Computed values

* short-circuited capacitor of tetragonal P4mm KNbO₃(001) with Rh-terminated RhAl(001) electrodes, 17 cation planes thick, ending in KO, CsCl-type RhAl strained to fit the film, abrupt single-domain model, at the interface that the polarization points away from: r2SCAN+rVV10 (remark: not checked against measurements; the electrode is strained by up to 5.6%) distance from the film's outermost cations to the electrode's first plane 2.49 Å, buckling of the electrode's first plane 0.23 Å, Bader charge of the nearer half of the electrode 1.73 e/nm², mean Bader charge of the film's outermost O -1.12 e, greatest height of the film's O beyond its outermost cations 0.37 Å
* Al₀.₇₅Sc₀.₂₅N (wurtzite), O content 12.5% of anion sites, compensating cation vacancies 4.17% of cation sites, σ = 0, single SQS configuration, Al₃₄Sc₁₂N₄₂O₆: r2SCAN+rVV10 effective coordination number of O 2.8, mean bond length of O 1.860 Å
* Zn–In pair (neutral atoms, isolated), unrestricted formalism, lowest electronic state obtained: scalar-relativistic LDA (remark: unlike r2SCAN's) net number of unpaired spins (1.4 Å apart) 1, net number of unpaired spins (1.5 Å apart) 1
* Ge (germanium), Ru_{Ge}, lowest-energy configuration for each charge state: DD-r2SCAN lowest principal value of the elastic dipole (positive if it expands the crystal) (charge -1, Fermi level at the valence band top) -3.6 eV, middle principal value of the elastic dipole (positive if it expands the crystal) (charge -1, Fermi level at the valence band top) -3.0 eV, highest principal value of the elastic dipole (positive if it expands the crystal) (charge -1, Fermi level at the valence band top) 3.4 eV
* Al–Cl pair (neutral atoms, isolated), lowest state found, referenced to the free atoms: scalar-relativistic r2SCAN (remark: not checked against measurements) interaction energy (0.4 Å apart) 1081.1 eV, interaction energy (0.45 Å apart) 798.3 eV, interaction energy (0.5 Å apart) 588.1 eV, interaction energy (0.6 Å apart) 336.7 eV, interaction energy (0.7 Å apart) 206.7 eV, interaction energy (0.8 Å apart) 134.5 eV
* 4H-carborundum, C_{Si}–Cl_{C}, 4H polytype, charge +3, Cs symmetry, local vibrational mode: the 2nd highest of 4: r2SCAN (remark: may lie within the host's longitudinal optical band) harmonic wavenumber 994 cm-1, harmonic wavenumber (¹³C in place of ¹²C at the defect's C) 978 cm-1
* the aqueous equilibrium [As(H2PO4)(OH)2] ⇌ [As(HPO4)(OH)2]⁻ + H⁺, ligand, in any protonation state: phosphate: ωB97M-V/SMD//B3LYP-D4 with 12 explicit outer waters plus a DLPNO-CCSD(T) correction found without them (remark: the same calculation in ωB97M-V/SMD missed its lab check; the method's mean absolute error on like measurements is 1.9 log units) pKa at 25 °C 0.3
* gaseous Ta(O)H, name: hydridooxotantalum: B2GP-PLYP-D3(BJ)//ωB97X-D3(BJ) (remark: not checked against measurements; a ground state's spin is unsure) vertical ionization energy 7.69 eV, adiabatic ionization energy 7.61 eV
* low-cristobalite SiO₂ (101) facet terminated by single silanols at 4.9/nm², Si atom (in H2ISi; bonded to 2 H and I, and to O of the surface) of the adsorbed product of the step O-H* + SiH2I2 → O-SiH2I* + HI, at a coverage of 0.61/nm²: r2SCAN+rVV10 (remark: the product may have lower forms) bond length Si-H 1.47 Å, bond length Si-I 2.47 Å, bond length Si-O (to the surface) 1.61 Å, height above the adsorbate-free surface's top heavy atom 1.4 Å
* a-In–Ga–Zn–O with cation ratio In:Ga:Zn = 2:1:3, O atom (bonded to 3 In and 1 Zn at 2.09 to 2.26 Å), sample 2, generated by quenching, no defect introduced: r2SCAN with semicore states (remark: such values missed their lab check; a learned potential made the glass) quadrupole coupling C_Q of ¹⁷O 3.58 MHz
* amorphous In-Ga-Zn oxide (In:Ga:Zn = 5:1:6), O atom (bonded to 2 In and 1 Zn; 2.76 Å from the defect) at an O vacancy holding one H (charge -1; as H on metal; the missing O was bonded to 3 In; nearest metals In at 1.9 Å, In at 2.2 Å, In at 2.4 Å, In at 2.5 Å and Ga at 3.6 Å): HSE06 on r2SCAN geometries (remark: such values missed their lab check; a learned potential made the glass; it may ionize in a larger cell; metals trap two of the electrons, and in HSE06 such forms are almost never as stable as charge +1; includes a lasting rearrangement of the glass) quadrupole coupling C_Q of ¹⁷O 5.54 MHz
* O₂ on the bare MgO(100) surface, 0.71 intact molecules per nm²: RPBE-D3//r2SCAN+rVV10 (remark: not checked against measurements) adsorption energy (negative if bound) -0.09 eV
* transition-state structure for B diffusing into CoSi₂(111) (Si termination), 2.0 B atoms per nm², between the lowest-energy surface and subsurface (depth ≤ 2.58 Å) sites: rev-vdW-DF2 largest displacement of a host atom 0.79 Å, strain energy of the host lattice 2.09 eV
* AlI₃ adsorbate on Mo(111): RPBE//rev-vdW-DF2 (remark: the same calculation in rev-vdW-DF2 missed its lab check on binding energies) harmonic free energy of adsorption at 10 Pa (200 °C) -2.02 eV, harmonic free energy of adsorption at 10 Pa (300 °C) -1.75 eV, harmonic free energy of adsorption at 10 Pa (400 °C) -1.48 eV
* glassy InGaZnO₄, Zn atom (neighbours O at 1.91, 2.01, 2.07 and 2.34 Å; nearest metal Ga at 2.98 Å; 2.04 Å from the defect) at an O vacancy (charge +2; the missing O was bonded to 1 In, 1 Ga and 1 Zn; nearest metals Zn at 2.0 Å, Ga at 2.3 Å, In at 2.5 Å, Ga at 3.1 Å and Ga at 3.3 Å): LAK on r2SCAN geometries (remark: such values missed their lab check; a learned potential made the glass) quadrupole coupling C_Q of ⁶⁷Zn 40.6 MHz, field-gradient asymmetry η 0.13
* ion-pair production in the gas phase (e + Os(OH)₃ → Os(OH)₂⁺ + OH⁻ + e): ωB97M-V//ωB97X-D3(BJ) (remark: not checked against measurements; includes a large, rough spin-orbit shift; a ground state's spin is unsure) thermochemical threshold energy at 0 K 9.80 eV
* CsCl-type RuAl(110) on both sides of 7 atomic planes of N-terminated rock-salt TiN(111), layers given from bottom to top, coincidence supercell of 6:10:6 surface cells, strain ≤ 1.6%, close-packed directions rotated by 19° then 19° from one crystal to the next: r2SCAN (remark: this method missed its lab check; an idealized interface; it has moments that may be an artifact) work of adhesion (between the TiN and the upper RuAl) 2.77 J/m²
* orthorhombic Pca2₁ Hf₀.₅Zr₀.₅O₂, polar-phase (001) in-plane lattice, ε∥ = 0%, this phase in its lowest-energy epitaxial orientation, single quasirandom Hf₁₆Zr₁₆O₆₄ supercell: r2SCAN (remark: not checked against measurements) shortest edge of the pseudocubic cell 5.051 Å, middle edge of the pseudocubic cell 5.078 Å, longest edge of the pseudocubic cell 5.267 Å
* bare Cu(111) surface, reaction [C6H4N3]* + HfCp(NMe2)3 → NMe2* + [C6H4N3]Hf(C5H5)(NMe2)2* (HfCp(NMe2)3 = (cyclopentadienyl)tris(dimethylamido)hafnium) at a full inhibitor layer of benzotriazole (bound by benzotriazole → C6H4N3* + ½ H2; 4.7 per nm²), less one molecule per cell,, 1.48 nm² supercell, gas pressure 10 Pa: transition-state theory on r2SCAN+rVV10 (remark: not checked against measurements; a higher saddle may lie on the way; a surface atom is drawn up, over an unknown barrier; from a constrained structure, not a true saddle; with estimated vibrations) log10 of the prefactor of the reaction from the adsorbed state in s⁻¹ (250 °C) 12.7, log10 of the rate constant of the reaction from the adsorbed state in s⁻¹ (250 °C) -10.7
* amorphous Si3N4 with 4.3 NH2 and 4.3 NH per nm², reaction [C11H19O2]* + Ru(tmm)(CO)3 → [C11H19O2]Ru(tmm)(CO)2* + CO (Ru(tmm)(CO)3 = tricarbonyl(trimethylenemethane)ruthenium) at a full inhibitor layer of 2,2,6,6-tetramethyl-3,5-heptanedione (enol) (bound by Hthd + NH2* → C11H19O2* + NH3; 1.7 per nm²), less one molecule per cell,, 1.16 nm² cell, gas at 10 Pa: transition-state theory on r2SCAN+rVV10 (remark: not checked against measurements; an unconfirmed saddle; its edge-sharing tetrahedra may be unusually reactive; one patch of a glass that a learned potential made; the reference layer relaxed to a lower form; the slab has a lower form; with estimated vibrations) log10 of the prefactor of the reaction from the adsorbed state in s⁻¹ (250 °C) 13.5, log10 of the rate constant of the reaction from the adsorbed state in s⁻¹ (250 °C) -8.3
* NaTl-type lithium aluminide, (110) surface orientation, [11̄0] transport direction, no grain boundaries, purely diffuse surface scattering: r2SCAN + a Boltzmann size-effect model (remark: not checked against measurements; its bulk resistivity comes from a calculation that missed its lab check) square-wire resistivity at 295 K (5 nm wide) 120 μΩ cm, square-wire resistivity at 295 K (10 nm wide) 80.9 μΩ cm, square-wire resistivity at 295 K (20 nm wide) 60.0 μΩ cm
* an isolated pair of neutral Tc and I atoms, lowest electronic state found, head-on collision, by centre-of-mass energy: scalar-relativistic PBE0 (remark: not checked against measurements) distance of closest approach (at 1000 eV) 0.712 Å, distance of closest approach (at 3000 eV) 0.512 Å
* H interstitial in amorphous In-Ga-Zn-O (In:Ga:Zn = 2:3:1), simulation cell of 174 atoms, sample ID 1: HSE06 (relaxed in HSE06) + transition-state theory with r2SCAN prefactors (remark: a learned potential made the glass; the activation energy is too high, to judge by measurements) activation energy of the defect's diffusivity (charge +1, 100 to 400 °C) 1.27 eV, log10 of the diffusivity's Arrhenius prefactor in cm²/s (charge +1, 100 to 400 °C) -0.9
* the reaction AlH2(CH2CHCH2)* → AlH2* + CH2CHCH2* on Al/Ir-terminated IrAl(110): harmonic transition-state theory on rev-vdW-DF2 (remark: this method missed its lab check on barriers; the barrier may be far too high, as the path may not begin at the reactant's lowest pose; an earlier saddle may be higher) log10 of the reaction probability per collision from the gas (300 °C) 0.0
* atomic C on CHC-precovered Rh(111) (4.0 CHC/nm²), cell cross-section 1.01 nm^2: rev-vdW-DF2 (remark: the surface itself rearranges; the layer rearranges into a lower form than its reference) net Bader charge on the adsorbate -0.37 e, work function change on adsorption -0.04 eV, highest harmonic wavenumber of the adsorbate 577 cm-1
* substitutional defect In_S in an unsupported 2H-MoS₂ sheet one monolayer thick: dielectric-dependent range-separated hybrid r2SCAN most stable charge with Fermi level in mid gap 0.00 e, highest stable charge 1 e, lowest stable charge -1 e
* gaseous trimethyl(pyrrolidino)silane (SiMe3(NC4H8)), Si atom (bonded to N and 3 C), free molecule: r2SCAN on r2SCAN+rVV10 geometries Bader charge of Si (ground state) 2.88 e, Bader charge of Si (with the core hole, counting its charge) 2.17 e
* gaseous CrO2F2: PBE0-D3(BJ) dipole moment 0.01 D, HOMO energy -10.52 eV, calculated HOMO-LUMO gap 5.60 eV, zero-point energy 32.8 kJ/mol, standard entropy at 298 K 302 J/(mol K), harmonic wavenumber of the strongest infrared band 1149 cm-1
* bare TiN(100) surface, intact adsorbed AsH3, at a coverage of 0.86/nm²: r2SCAN on r2SCAN+rVV10 geometries work function with the adsorbate 2.50 eV
* elementary step AlI₂* + * → AlI* + I* on θ-CuAl₂(001) with Al termination: optB88-vdW//rev-vdW-DF2 (remark: this method puts whole depositions too far uphill) reaction energy (each species adsorbed separately) 0.28 eV
* bare C54-TiSi2(001), N atom (bonded to H and 2 C, and to Ti of the surface) of intact adsorbed HNMe2, coverage 0.64 per nm²: PBEsol ΔSCF on r2SCAN+rVV10 geometries (remark: not checked against measurements; the thin slab distorts; the surface is metastable, as it has a lower form) core-level N 1s binding-energy shift (relative to N bonded to H and 2 C in gaseous HNMe2, after adding the adsorbate-free surface's work function) -0.48 eV
* aqueous conversion of [Cu(SO4)(H2O)3]⁻ (roughly tetrahedral, singlet, ligand bound by 1 sulfuryl O) to [Cu(SO4)(H2O)2]⁻ (T-shaped, singlet, ligand bound by 1 sulfuryl O), balanced by liquid water; ligand, in any protonation state: sulfate: LC-ωPBE-D3(BJ)/SMD//B3LYP-D4 with no outer waters (remark: not checked against measurements) standard Gibbs energy change at 25 °C -7.7 kJ/mol